Calculated properties

| compound | symmetry | case | method | remark | result |
|---|---|---|---|---|---|
| Ge2ZnS2Te | P-3m1, trigonal | - | DFT (PBEsol) | - | volume 20 Å³/atom |
| Sc3HfCd4 | P4/mmm, tetragonal | in the Sc3HfZn4 lattice | MACE-MPA-0 (machine-learned potential) | - | shear modulus (Hill average) 41.11 GPa; Young's modulus (Hill average) 113.1 GPa; elastic constant C11 158.7 GPa; elastic constant C12 147.1 GPa; elastic constant C13 148.3 GPa; elastic constant C33 165.4 GPa |
| ReMo3SSe7 | Pm | - | r2SCAN+D3(BJ) | - | mean distance from the Re site to its 6 nearest neighbours 2.491 Å |
| ScInPbCl6 | P312, trigonal | - | WC | without LO-TO splitting | highest zone-center phonon 279 cm-1 |
| SrLa2SnO6 | R3, rhombohedral | +1% biaxial strain parallel to (0001) | HSE06 hybrid DFT | - | lattice constant a 6.047 Å; lattice constant c 15.07 Å; density 6.058 g/cm³; mean distance to the nearest neighbour 2.188 Å; shortest distance from La to its first shell of neighbours 2.342 Å; longest distance from La to its first shell of neighbours 2.626 Å |
| PbSnMgTe3 | Imm2, orthorhombic | +2% biaxial strain parallel to (100) | HSE06 hybrid DFT | - | volume 32 Å³/atom |
| MnPt6Ni | P4/mmm | - | r2SCAN meta-GGA | doubtful | orbital moment of the most magnetic element 0.028 μB |
| TiTaNiCu2 | P4/nmm, tetragonal | - | r2SCAN meta-GGA | - | lattice constant a 3.122 Å; lattice constant c 13.96 Å; density 10.12 g/cm³; mean distance to the nearest neighbour 2.539 Å; shortest distance from Ni to its first shell of neighbours 2.489 Å; longest distance from Ni to its first shell of neighbours 2.619 Å |
| In2Al3As3Sb2 | Imm2, orthorhombic | - | DFT (PBEsol) | - | formation energy -0.2 eV/atom |
| Rb2MnF4 | I4/mmm | - | r2SCAN meta-GGA | - | formation energy -3.0 eV/atom |
| BaSrZr2O6 | Amm2, orthorhombic | - | WC | - | volume 14 Å³/atom |
| PbCaSn2O6 | P4/mmm, tetragonal | - | AM05 | - | theoretical smallest direct gap 0.974 eV |
| KLi2LaBr6 | R3 | - | sX-LDA | - | theoretical band gap 5.2 eV |
| Hf2Pt3Cu3 | Pmmm | - | DFT (PBEsol) | - | volume 15 Å³/atom |
| NpSi3 | P4/mmm, tetragonal | +0.8% biaxial strain parallel to (001) | DFT (PBEsol) | - | lattice constant a 4.007 Å; lattice constant c 3.910 Å; density 8.501 g/cm³; mean distance to the nearest neighbour 2.799 Å; shortest distance from Np to its first shell of neighbours 2.799 Å; longest distance from Np to its first shell of neighbours 2.833 Å |
| Ti3PtAu2 | P4/mmm, tetragonal | - | OFR2 | - | density of states within about 0.2 eV of the Fermi level 1.226 states/eV per atom; spin polarisation near the Fermi level 28.90 %; largest spin moment on one atom 0.825 μB |
| YNiAl4Sn2 | R-3m, rhombohedral | - | r2SCAN+rVV10 | - | density of states within about 0.2 eV of the Fermi level 0.200 states/eV per atom |
| TaVAu4Ni2 | C222 | - | r2SCAN meta-GGA | - | formation energy 0.0 eV/atom |
| B11 TiAu | P4/nmm, tetragonal | +3% biaxial strain parallel to (110) | r2SCAN+rVV10 | - | density of states within about 0.2 eV of the Fermi level 0.518 states/eV per atom; mean Fermi velocity 4.194 10⁵ m/s |
| BiGaO2S | P4mm, tetragonal | - | DFT (PBEsol) | without LO-TO splitting | highest zone-center phonon 510 cm-1 |
| CdGaPSe | R3m, rhombohedral | - | PET-OMat-S (machine-learned potential) | - | shear modulus (Hill average) 28.62 GPa; Young's modulus (Hill average) 73.36 GPa; elastic constant C11 93.90 GPa; elastic constant C12 32.28 GPa; elastic constant C13 33.25 GPa; elastic constant C33 123.0 GPa |
| Na3CrH6 | C2/m, monoclinic | - | TM | - | magnetic moment 0.3 μB/atom |
| In2Al4As5P | P3m1, trigonal | - | HSE06 hybrid DFT | - | theoretical band gap 1.8 eV |
| SrCd6Zn4 | P-6m2, hexagonal | - | HSE06 hybrid DFT | - | volume 22 Å³/atom |
| Nb2V3Mo2 | R-3m, rhombohedral | - | r2SCAN+SOC | - | density of states within about 0.2 eV of the Fermi level 1.136 states/eV per atom |
| LaCa6 | R-3 | - | r2SCAN meta-GGA | - | formation energy 0.0 eV/atom |
| PtNi2Ga | I-4m2, tetragonal | external pressure of 2.5 GPa | r2SCAN meta-GGA | - | lattice constant a 3.741 Å; lattice constant c 7.050 Å; density 12.86 g/cm³; mean distance to the nearest neighbour 2.570 Å; shortest distance from Ga to its first shell of neighbours 2.570 Å; longest distance from Ga to its first shell of neighbours 2.646 Å |
| IrCo8 | I4/mmm, tetragonal | external pressure of 12 GPa | PET-OMat-S (machine-learned potential) | - | volume 10 Å³/atom |
| Cu7In | Fm-3m, cubic | - | HSE06 hybrid DFT | - | volume 13 Å³/atom |
| Rh4CoAl5 | P4/mmm, tetragonal | - | PBEsol+DMFT | - | largest lasting moment of a d shell in the paramagnet 0.275 μB; largest instantaneous moment of a d shell 1.362 μB; mass enhancement of the quasiparticles 1.345 |
| GaCu2Ag | P4/mmm | on the lattice of AuCu2Ag | r2SCAN meta-GGA | - | bulk modulus 98 GPa |
| YCuS2 | R-3m, rhombohedral | - | mBEEF | doubtful: it includes the strain energy of another functional's geometry | formation energy -1.5 eV/atom |